compound	symmetry	case	theory	ionization energy [eV]
(001) tetragonal CdTl2GeSe4 surface	I-42m	16.7 Å thick film	DFT-HSE06	5.63